DFT results

Task: estimate the r²SCAN result for Y2AlSi (P21/m).
Answer: average QTAIM atomic volume of Y 17.9 Å³, average QTAIM atomic volume of Al 24.9 Å³ and average QTAIM atomic volume of Si 33.4 Å³

Task: estimate the r²SCAN result for BiLuSrBaO6 (Pc).
Answer: average QTAIM atomic volume of Ba 22.5 Å³, average QTAIM atomic volume of Sr 17.3 Å³, average QTAIM atomic volume of Lu 11.5 Å³, average QTAIM atomic volume of Bi 12.2 Å³ and average QTAIM atomic volume of O 14.5 Å³

Q: What does r²SCAN+rVV10 give for Ir3Te8 (R-3)?
A: The average QTAIM atomic volume of Ir is 20.2 Å³ and the average QTAIM atomic volume of Te is 26.1 Å³.

Q: What does r²SCAN give for Pt2AgSe4 (Fd-3m)?
A: The average QTAIM atomic volume of Ag is 24.3 Å³, the average QTAIM atomic volume of Pt is 18.5 Å³ and the average QTAIM atomic volume of Se is 23.7 Å³.